DFT results

At the MACE-MPA-0 (machine-learned potential) level, silver oxide (Fm3̄m, no. 225) shows a lowest optical phonon at the zone centre (negative if imaginary) of 52.46 cm⁻¹.

At the DFT-PBEsol level, GaAl₂CuLa (I4mm, no. 107) (remark: without LO-TO splitting) shows a highest zone-center phonon frequency of 300 cm-1.

At the DFT-PBEsol level, RuTa (P4/nmm, no. 129) (in the VRu lattice) shows a density of states within about 0.2 eV of the Fermi level of 0.623 states/eV per atom, a mean Fermi velocity of 4.594 10⁵ m/s, a Drude plasma energy (mean over directions) of 5.993 eV, a Drude plasma energy (in the basal plane) of 6.384 eV, a Drude plasma energy (along c) of 5.124 eV and a resistivity times mean free path, ρλ (mean over directions) of 8.361 10⁻¹⁶ Ω m².

According to HSE12, cubic perovskite calcium ferrate(IV) (in the SrFeO₃ lattice) (remark: without LO-TO splitting) has a highest zone-center phonon frequency of 555 cm-1.

According to DFT-PBEsol, Sr2SiGeO6 (P21) (on the lattice of Ba2SiGeO6) has a static dielectric constant of 11.

At the DFT-PBEsol level, In₃PSb₂ (I4̄m2, no. 119) shows a formation energy of -0.1 eV/atom.

At the DFT-PBEsol level, barium gallate (P2₁, no. 4) shows a static dielectric constant of 11.

At the RPA@PBEsol level, Pd₂ZrCa (P4/mmm, no. 123) (remark: doubtful: it includes the strain energy of another functional's geometry) shows a formation energy of -0.7 eV/atom.

According to PET-MAD-S 1.6 (machine-learned potential), Al₃Cu₂Ag (P3̄m1, no. 164) has a volume of 14 Å³/atom.

According to DFT-PBEsol, Pt₂ZnMgO₆ (R3, no. 146) has a longitudinal speed of sound in a polycrystal of 5.898 km/s, a transverse speed of sound in a polycrystal of 3.025 km/s and an elastic Debye temperature of 460.7 K.

According to r²SCAN+SOC, BaSbAs (Amm2, no. 38) has a formation energy of -0.9 eV/atom.

According to DFT (r2SCAN), Cd₄Ca₄SiGe₃ (I4mm, no. 107) (remark: without LO-TO splitting) has a highest zone-center phonon frequency of 233 cm-1.

According to PET-OMat-S (machine-learned potential), InGaAl₄P₂Bi₄ (Cm, no. 8) has a lowest optical phonon at the zone centre (negative if imaginary) of 37.09 cm⁻¹.

According to GAM, ZnHgCd₂S₄ (P4̄m2, no. 115) has a formation energy of -0.4 eV/atom.

According to PET-OMAD-S (machine-learned potential), RhTiGe (P6₃/mmc, no. 194) has an elastic constant C44 of 19.57 GPa, a Poisson's ratio (Hill average) of 0.385, a longitudinal speed of sound in a polycrystal of 5.218 km/s, a transverse speed of sound in a polycrystal of 2.255 km/s and an elastic Debye temperature of 312.4 K.

At the DFT (r2SCAN) level, ZnNiNa₂O₄ (P2/m, no. 10) shows a lattice constant a of 5.253 Å, a lattice constant b of 2.933 Å, a lattice constant c of 5.511 Å, a density of 4.837 g/cm³, a mean distance to the nearest neighbour of 2.036 Å and a β of the conventional cell of 108.9 °.